[rev-vdW-DF2] Al(Me-amd)(C2H5)* on Al-terminated Ni2Al3(10-11), Me-amd: N,N'-dimethylacetamidinate: shortest bond from adsorbate Al to surface Al = 2.56 Å, shortest bond from adsorbate N to surface Al = 1.99 Å, shortest bond from adsorbate C to surface Al = 2.06 Å, longest Al-C bond length within the adsorbate = 2.52 Å, longest C-C bond length within the adsorbate = 1.54 Å, longest Al-N bond length within the adsorbate = 1.97 Å